a free-standing (100) film of 6 cation layers cut from polar orthorhombic (Pca21) Hf0.5Zr0.5O2, polar axis c, Hf and Zr in alternate planes, with 2 × (O replaced by 2 F) on each face per 26 Å² cell | r2SCAN+rVV10 (remark: not checked against measurements; the bare film is only metastable) | energy change from the bare film (per O replaced by 2 F, taking up HF and giving off H2O, negative if favorable): -2.358 eV | change in ionisation energy from the bare film (from the bulk band edge, mean of both faces): 1.53 eV
unsupported 8-cation-layer (011) slab cleaved from ferroelectric o-HfO2 (Pca21), polar along c, each face carrying 1 HF per 37 Å² surface cell | LDA on r2SCAN+rVV10 geometries (remark: not checked against measurements; includes the effect of the field from its faces' net charge; the bare film is only metastable; it may have no barrier to the lower form; only metastable) | energy change from the bare film (per HF taken up, negative if favorable): -2.713 eV
a free-standing (001) film of 6 cation layers cut from polar orthorhombic (Pca21) ZrO2, polar axis c, 1×2 cell, with 1 × (O²⁻ added on the positive face and O²⁻ taken off on the negative face) per 53 Å² cell | r2SCAN+rVV10 (remark: not checked against measurements; it may have no barrier to the lower form; rough, as the bare film leaves this phase; only metastable) | energy change from the bare film (per pair of charges put on the faces, negative if favorable): 2.571 eV